DFT results

Task: estimate the r²SCAN+rVV10 result for Na₂MgSnS₄ (P2/m, No. 10).
Answer: formation enthalpy -1.21 eV atom⁻¹

Q: What does r²SCAN+U give for RaCr₂VO₆ (Cmc2₁, No. 36)?
A: The formation enthalpy is -2.56 eV atom⁻¹.

Task: estimate the r2SCAN result for Ni3P (Pnma).
Answer: formation enthalpy -0.42 eV atom⁻¹
Experimentally, Ni3P (I-4) has a formation enthalpy of -52.57 kcal/mol (298 K).

Task: estimate the r2SCAN result for Lu₃Sc₄MgIr₈ (Pm3̄m, No. 221).
Answer: formation enthalpy -0.99 eV atom⁻¹

Task: estimate the HSE06 result for Mg₈ZnN₆ (P6₃/mcm, No. 193).
Answer: formation enthalpy -0.65 eV atom⁻¹

Q: What does r2SCAN give for MgGa₂Se₂S₂ (C2, No. 5)?
A: The formation enthalpy is -1.00 eV atom⁻¹.

Q: What does r2SCAN give for AgScO₂ (P2/c, No. 13)?
A: The formation enthalpy is -2.40 eV atom⁻¹.

Q: What does r²SCAN+rVV10 give for MgHg₄Se₅ (I4̄m2, No. 119)?
A: The formation enthalpy is -0.47 eV atom⁻¹.

Task: estimate the r2SCAN result for Ca₂GeSi (Amm2, No. 38).
Answer: formation enthalpy -0.68 eV atom⁻¹

Task: estimate the r2SCAN result for Al2BiSb2 (P3m1).
Answer: formation enthalpy -0.20 eV atom⁻¹

Q: What does HSEsol give for NaSr₂Al(CN₂)₄ (Pban, No. 50)?
A: The formation enthalpy is -0.66 eV atom⁻¹.

Task: estimate the r²SCANh result for MnV₅O₁₂ (Pm, No. 6).
Answer: formation enthalpy -2.57 eV atom⁻¹

Task: estimate the r2SCAN result for TaCoSb (F-43m).
Answer: formation enthalpy -0.08 eV atom⁻¹

Q: What does HSE06 give for TiGeO₄ (I4̄, No. 82)?
A: The formation enthalpy is -2.42 eV atom⁻¹.

Q: What does r²SCAN+U give for Ag₂TiMoO₆ (R3, No. 146)?
A: The formation enthalpy is -1.77 eV atom⁻¹.

Q: What does r2SCAN give for Y₂Si₂O₇ (YPS) (Fd3̄m, No. 227)?
A: The formation enthalpy is -3.35 eV atom⁻¹.

Q: What does PBEsol give for Ba₄ScO₄ (I4/m, No. 87)?
A: The formation enthalpy is -2.31 eV atom⁻¹.

Q: What does revTPSS give for InO (indium(II) oxide) (I4/mmm, No. 139)?
A: The formation enthalpy is -1.33 eV atom⁻¹.

Q: What does r2SCAN give for CaSc₂Se₃ (P3̄m1, No. 164)?
A: The formation enthalpy is -1.97 eV atom⁻¹.

Task: estimate the r²SCAN+rVV10 result for Li2Sr5Ca10Si4S18 (R-3m).
Answer: formation enthalpy -2.06 eV atom⁻¹

Q: What does r2SCAN give for Zr₄BeB₇ (P6/mmm, No. 191)?
A: The formation enthalpy is -0.97 eV atom⁻¹.

Q: What does r²SCAN+rVV10 give for MgIn3SnP5 (P1)?
A: The formation enthalpy is -0.37 eV atom⁻¹.

Task: estimate the PBEsol result for CsLiSi₂Te₃ (R3, No. 146).
Answer: formation enthalpy -0.28 eV atom⁻¹

Task: estimate the r2SCAN result for SnSi₄ (Cmcm, No. 63).
Answer: formation enthalpy 0.07 eV atom⁻¹

Q: What does PBEsol give for LiDy₂Rh (Fm3̄m, No. 225)?
A: The formation enthalpy is -0.46 eV atom⁻¹.

Task: estimate the r2SCAN result for ZnGa₂SiAs₄ (I4̄, No. 82).
Answer: formation enthalpy -0.36 eV atom⁻¹

Task: estimate the r²SCAN+U result for NiCo₂(AsO₄)₂ (C2/m, No. 12).
Answer: formation enthalpy -1.40 eV atom⁻¹

Task: estimate the HSE06 result for Cu₃HgZn₂GaGeTe₈ (P4̄, No. 81).
Answer: formation enthalpy -0.37 eV atom⁻¹

Task: estimate the PBEsol result for Ti2TaMoC4 (P2/m).
Answer: formation enthalpy -0.68 eV atom⁻¹

Task: estimate the r2SCAN result for Y₆C₂O₂N (P3̄m1, No. 164).
Answer: formation enthalpy -1.76 eV atom⁻¹

Q: What does r2SCAN give for Sc6C2O2N (C2/m)?
A: The formation enthalpy is -1.96 eV atom⁻¹.

Q: What does r²SCAN+U give for CrTaO₄ (chromium(III) tantalate) (P2/m, No. 10)?
A: The formation enthalpy is -2.81 eV atom⁻¹.